With LAK on r2SCAN geometries, we obtain for Mg-doped SiGe (F-43m, 7.3×10²⁰ cm⁻³, 3.12% of Si sites substituted) (periodically doped ordered alloy, neutral impurities, r2SCAN cell parameters from before doping, excluding SOC) (remark: not checked against measurements) a calculated band gap of the undoped host of 1.112 eV.
With r2SCAN with half a core hole, we obtain for an O atom (neighbours In at 2.09 Å (which has 6 O), In at 2.12 Å (6 O), In at 2.16 Å (6 O)) in amorphous In-Ga oxide (In:Ga = 2:1) (defect-free, quenched sample 3, 1 eV broadening, energy scale calibrated to ZnO's measured peak) (remark: not checked against measurements; a learned potential made the glass) a peak cross-section of the O K-edge absorption (1st of 2 peaks) of 1.34 Mb and a peak cross-section of the O K-edge absorption (2nd of 2 peaks) of 0.88 Mb.
Calculations on a defect pair of P incorporated on the Si sublattice and a missing Si atom in 4H-SiC in P63mc (4H polytype, charge -3, Cs symmetry, local vibrational mode: the 3rd highest of 3 found about its light atoms, mostly of atoms other than the defect's P, in a phonon gap) with HSE06 at r2SCAN's lattice (remark: its lab check passed, but had no case like this; the defect has a further local mode, which wasn't calculated) yield a harmonic wavenumber of 703 cm-1.
Calculations on a defect pair of Cl incorporated on the O sublattice and a missing O atom in m-ZrO2 (charge +1, on the O site with 3 Zr at 2.05 to 2.16 Å, atom: Cl with 4 Zr at 2.48 to 2.72 Å and 7 O at 2.58 to 3.06 Å, part of the defect) with HSE06 ΔSCF on r2SCAN geometries (remark: such values missed their lab check, which had only other elements) yield a core-level Cl 2p binding-energy shift (relative to Cl on O's site at charge +1) of 0.10 eV.
Calculations on a defect pair of In at a substitutional site and Te at a substitutional site in diamond cubic Si (μ_tot(q = +1) = 0 μB, μ_tot(q = 0) = 1 μB) with DD-r2SCAN + one-dimensional multiphonon theory with HSE06 coupling (remark: depends on the cell's size; from an extrapolated curve; near or past the s-wave limit, so it only shows fast capture; such values missed their lab check badly, and real capture can be far faster) yield a direct multiphonon capture cross-section at 300 K (electron capture at charge +1) of 4.4e-14 cm².
With LAK ΔSCF on r2SCAN geometries, we obtain for an O atom (neighbours Zn at 2.01 Å (which has 4 O), Zn at 2.04 Å (3 O), Zn at 2.05 Å (4 O), Zn at 2.10 Å (4 O), Zn at 2.44 Å (5 O); 3.21 Å from the defect) at an O vacancy with one H 2.2 Å away (charge -1; as H on metal; the missing O was bonded to 1 In and 3 Zn; the metals nearest to the vacant site are Zn at 1.6 Å, In at 1.9 Å, Zn at 2.1 Å, Zn at 2.2 Å and Zn at 3.2 Å) in amorphous InZnO_x (In/Zn = 1/3) (remark: not checked against measurements; a learned potential made the glass; the structure isn't a minimum in HSE06; it may ionize in a larger cell; metals trap two of the electrons, and in HSE06 such forms are almost never as stable as charge +1; without the cell's charged background, about 0.2 eV higher per unit of positive charge) a core-level O 1s binding-energy shift (relative to its element's mean in the defect-free film) of -0.52 eV.
Calculations on a regular Si-Si bond with added N near the interface of SiO2 on Si0.75Ge0.25(001) strained to Si (depth in Si0.75Ge0.25 = 1.6 Å, relative to interface 1) with HISS (remark: one site in one model; its rebonding leaves an atom further out short of a bond; not checked against measurements) yield a binding energy (positive if bound) relative to a free N atom (charge 0 before and after) of 5.83 eV and a binding energy (positive if bound) relative to a free N atom (Fermi level at the CBM of Si0.75Ge0.25) of 6.32 eV.
Calculations on Rh/Rh(2 ML)/Cu(111) (single adatom, pseudomorphic film) with transition-state theory on RPBE (remark: not checked against measurements; the adatom is partly embedded, or the surface buckles under it; probably depends on the cell's size; the added element's arrangement is assumed; the prefactor is assumed, and may be tenfold off; only a scale, as the barrier is under 3 kT) yield a rate per path of hopping in the easiest direction (250 °C) of 8.1e+11 s⁻¹ and a rate per path of hopping in the easiest direction (400 °C) of 1.9e+12 s⁻¹.
With r²SCAN, we obtain for Pd on Si's site in CoSi2 in Fm-3m a Bader charge of Pd of -0.34 e, a magnetic moment of Pd of 0 μB, a relaxation volume of 5.1 Å³, a shortest Pd-Co distance of 2.36 Å and a shortest Pd-Si distance of 2.70 Å.
Calculations on Y incorporated on the Si sublattice in NbSi2 in P6222 with r²SCAN yield a Bader charge of Y of 1.35 e, a magnetic moment of Y of 0 μB, a relaxation volume of 16.4 Å³, a shortest Y-Si distance of 2.74 Å and a shortest Y-Nb distance of 2.80 Å.
Calculations on oxygen vacancy near the a-SiO2/a-InGaZnO4 interface (model 2) (6.6 Å from interface 1 on the amorphous InGaZnO4 side) with HISS (remark: one site in one model; one charge is only metastable; the glass itself may hold the carrier; the defect moves or rebonds away from this site; a lower structure may be missing; the same calculation in HSE06 missed its lab check) yield a transition level above valence band of amorphous InGaZnO4 (+2/0) of 4.48 eV.
With LDA, we obtain for polar Pca2₁ Hf0.5Zr0.5O2 containing Mg on 6.25% of cation sites together with compensating O-site vacancies on 3.12% of O sites ((111) film biaxially strained by -2%, one Hf15Zr15Mg2O62 SQS, P reversal in 32 f.u., lowest path found, path unconstrained) (remark: not checked against measurements) a switching barrier of 14.8 meV per formula unit.